First-principles data

| Compound | Space group | Case | Method | Remark | Formation energy per atom [eV atom⁻¹] |
|---|---|---|---|---|---|
| Mo2AlN | P-6m2 | - | rMS-RPBEl | doubtful: it includes the strain energy of another functional's geometry | -0.18 |
| ordered ScZr1.5Ti1.5P2 | Pmm2 | 1:1 superlattice | OFR2 | doubtful: it includes the strain energy of another functional's geometry | -1.08 |
| CrFePt6 | P4/mmm | 1:1 superlattice | PET-OMat-S (machine-learned potential) | - | -0.23 |
| joséite-B (Bi4Te2S) | - | - | LDA | doubtful: it includes the strain energy of another functional's geometry | -0.20 |
| Mo2IrCo | I4/mmm | - | N12 | - | -0.15 |
| ScCo2Al2 | I4/mmm | - | revTPSS | doubtful: it includes the strain energy of another functional's geometry | -0.23 |
| Sc3BiSbTe | P2/c | 2 + 2 superlattice | PBEsol | - | -0.98 |
| TiNbIr2SiGe | P3m1 | 1 + 1 superlattice | PET-OMat-S (machine-learned potential) | doubtful: the cells may differ in a second way, such as a distortion that only some of them made, so their differences needn't come from the stated change | -0.71 |
| TiCu3 | Pmmn | - | LDA | doubtful: it includes the strain energy of another functional's geometry | -0.09 |
| Nb2Ta2Co6AgIr | R3m | 1 + 1 superlattice | r2SCAN | - | 0.06 |
| TiFe2Al | P4/mmm | - | PET-OMat-S (machine-learned potential) | - | -0.40 |
| MgMnSe2 | P4/nmm | 2:2 superlattice | PBEsol | not the ground state | -0.74 |